Computed values

Formula  Space group  lab value  Functional  Calculated bandgap [eV]
tetragonal Li2LaScO4 (lithium lanthanum scandium oxide)  I-42m  -  HSE06 hybrid DFT  6.07
RaH2  Fm-3m  -  r2SCAN meta-GGA  1.92
monoclinic Mg2CdBe2Te5 (magnesium cadmium beryllium telluride)  Cc  -  r2SCAN+rVV10  2.73
orthorhombic niobium oxyphosphate  Pna21  -  HSE06 hybrid DFT  3.89
triclinic CaTh4(AsO4)6  P1  -  DD-RSH-CAM with spin-orbit coupling  8.19
monoclinic Ac2ScN3 (actinium scandium nitride)  C2/c  -  r2SCAN meta-GGA  2.07
hexagonal delafossite YCuO2  -  YCuO2 (phase not stated): optical gap 3.5 eV  r2SCAN meta-GGA  2.98
tetragonal CsBa4O4 (cesium barium oxide)  I4/m  -  r2SCAN meta-GGA  0.00